| crystal | space group | case | theory | result |
|---|---|---|---|---|
| Zr2S2SeTe | P3m1 | on the lattice of Pt2S2SeTe | r²SCAN+rVV10 | D(E) averaged from about 0.2 eV below to about 0.2 eV above EF 0.176 states/eV per atom |
| CHfN2Zr3 | Imm2 | - | mTASK | D(E) averaged from about 0.2 eV below to about 0.2 eV above EF 0.534 states/eV per atom |
| Al3MoW2 | P2/m | - | r²SCAN+SOC | D(E) averaged from about 0.2 eV below to about 0.2 eV above EF 0.536 states/eV per atom |
| Co3Ta | I4/mmm | - | LDA (VWN) | D(E) averaged from about 0.2 eV below to about 0.2 eV above EF 1.159 states/eV per atom; avg. Fermi velocity vF 2.313 10⁵ m/s; spin polarisation in the vicinity of the Fermi level -33.81 %; largest single-site spin moment (m_max) 0.827 μ_B |
| Ca2HN2 | C2/c | using the Ba2N2H cell parameters | r²SCAN+D4 | D(E) averaged from about 0.2 eV below to about 0.2 eV above EF 0.608 states/eV per atom |
| NiAuSn | I4/mmm | +1.5% uniaxial strain along [100], other dimensions held | rev-vdW-DF2 | D(E) averaged from about 0.2 eV below to about 0.2 eV above EF 0.680 states/eV per atom |
| MgSnZr4 | I422 | using the Zr4AlSn cell parameters | r²SCAN | D(E) averaged from about 0.2 eV below to about 0.2 eV above EF 0.888 states/eV per atom; unscreened plasma energy averaged over polarisation directions 2.639 eV; bare in-plane plasma frequency ωp,ab 2.317 eV; Drude plasma energy ħω_p along the c axis 3.187 eV; direction-averaged ρλ 20.77 10⁻¹⁶ Ω m²; basal-plane ρλ 26.37 10⁻¹⁶ Ω m² |
| damiaoite (In2Pt) | - | shear strain of +4.5% between the [110] and [001] directions | PBEsol | D(E) averaged from about 0.2 eV below to about 0.2 eV above EF 0.380 states/eV per atom; avg. Fermi velocity vF 11.23 10⁵ m/s; strain energy per atom 3.996 meV/atom; shear stress 1.398 GPa |
| PSrY2 | R-3m | - | HISS+SOC | D(E) averaged from about 0.2 eV below to about 0.2 eV above EF 0.829 states/eV per atom; avg. Fermi velocity vF 2.924 10⁵ m/s |
| Cu6PtZn | P4/mmm | - | optB88-vdW | D(E) averaged from about 0.2 eV below to about 0.2 eV above EF 0.285 states/eV per atom |
| Mo5Ru3 | Cmmm | - | WC | D(E) averaged from about 0.2 eV below to about 0.2 eV above EF 1.055 states/eV per atom |
| Si3Y2 | Fdd2 | - | HSE06 | D(E) averaged from about 0.2 eV below to about 0.2 eV above EF 0.339 states/eV per atom |
| Co3Mo | I4/mmm | using the MoPt3 cell parameters | PBEsol | D(E) averaged from about 0.2 eV below to about 0.2 eV above EF 1.498 states/eV per atom; avg. Fermi velocity vF 2.074 10⁵ m/s; spin polarisation in the vicinity of the Fermi level -40.70 %; largest single-site spin moment (m_max) 1.390 μ_B |
| Co7Al | Fm-3m | -0.75% uniaxial strain along [001] | PBEsol+SOC | D(E) averaged from about 0.2 eV below to about 0.2 eV above EF 1.393 states/eV per atom; largest single-site spin moment (m_max) 1.573 μ_B; maximum absolute site-resolved orbital moment m_orb 0.081 μ_B |
| SeSnTe | P-3m1 | using the PtSeTe cell parameters | rVV10 | D(E) averaged from about 0.2 eV below to about 0.2 eV above EF 0.468 states/eV per atom |
| InRuSc2 | P4/mmm | at 3 GPa | HSE06 | D(E) averaged from about 0.2 eV below to about 0.2 eV above EF 0.225 states/eV per atom; avg. Fermi velocity vF 7.654 10⁵ m/s |
| Sc2NbB6 | P6/mmm | - | AM05 | D(E) averaged from about 0.2 eV below to about 0.2 eV above EF 0.180 states/eV per atom |
| BaMgSi | P4/nmm | - | r²SCAN | D(E) averaged from about 0.2 eV below to about 0.2 eV above EF 0.668 states/eV per atom |
| ReSeTe | P3m1 | on the lattice of CrSeTe | rVV10+SOC | D(E) averaged from about 0.2 eV below to about 0.2 eV above EF 0.924 states/eV per atom; largest single-site spin moment (m_max) 0.848 μ_B; maximum absolute site-resolved orbital moment m_orb 0.157 μ_B |
| AlVW | I4mm | - | PBEsol | D(E) averaged from about 0.2 eV below to about 0.2 eV above EF 0.616 states/eV per atom; avg. Fermi velocity vF 3.088 10⁵ m/s; isotropic shear modulus μ (Hill approximation) 95.60 GPa; VRH Young's modulus 246.2 GPa; C11 295.8 GPa; C12 176.0 GPa |
| PdZr2 | I4/mcm | - | PBEsol | D(E) averaged from about 0.2 eV below to about 0.2 eV above EF 1.164 states/eV per atom; isotropic shear modulus μ (Hill approximation) 18.22 GPa; VRH Young's modulus 52.32 GPa; C11 175.4 GPa; C12 140.3 GPa; C13 93.60 GPa |
| IrCoSi2 | Pmn21 | - | r²SCAN | D(E) averaged from about 0.2 eV below to about 0.2 eV above EF 0.344 states/eV per atom |
| Ga3AsSb2 | P3m1 | at 2 GPa | PBEsol | D(E) averaged from about 0.2 eV below to about 0.2 eV above EF 0.036 states/eV per atom |
| CuLaYZn | F-43m | using the LaYAgZn cell parameters | LDA | D(E) averaged from about 0.2 eV below to about 0.2 eV above EF 1.042 states/eV per atom; avg. Fermi velocity vF 3.071 10⁵ m/s |
| CaIr2Ti2 | I4/mmm | - | LDA | D(E) averaged from about 0.2 eV below to about 0.2 eV above EF 0.830 states/eV per atom |
| Mo2Nb3Ru2 | R-3m | - | optB86b-vdW | D(E) averaged from about 0.2 eV below to about 0.2 eV above EF 0.979 states/eV per atom |
| LaAu2ZnAl | I-4m2 | - | PBEsol | D(E) averaged from about 0.2 eV below to about 0.2 eV above EF 0.662 states/eV per atom; unscreened plasma energy averaged over polarisation directions 5.527 eV; bare in-plane plasma frequency ωp,ab 5.914 eV; Drude plasma energy ħω_p along the c axis 4.656 eV; direction-averaged ρλ 10.14 10⁻¹⁶ Ω m²; basal-plane ρλ 8.669 10⁻¹⁶ Ω m² |
| ZrPtPdMg | F-43m | - | LDA | D(E) averaged from about 0.2 eV below to about 0.2 eV above EF 0.613 states/eV per atom; avg. Fermi velocity vF 5.437 10⁵ m/s |
| AsC2SeV4 | P-6m2 | - | PBEsol+SOC | D(E) averaged from about 0.2 eV below to about 0.2 eV above EF 0.701 states/eV per atom |
| C2Ga2MoTa3 | P3m1 | - | rev-vdW-DF2 | D(E) averaged from about 0.2 eV below to about 0.2 eV above EF 0.440 states/eV per atom |
| AgAu | P-6m2 | - | r²SCAN | D(E) averaged from about 0.2 eV below to about 0.2 eV above EF 0.281 states/eV per atom; avg. Fermi velocity vF 13.27 10⁵ m/s; isotropic shear modulus μ (Hill approximation) 28.34 GPa; VRH Young's modulus 79.14 GPa; C11 165.4 GPa; C12 119.6 GPa |
| Si3Sn | R-3m | using the GeSi3 cell parameters | PBEsol | D(E) averaged from about 0.2 eV below to about 0.2 eV above EF 0.104 states/eV per atom |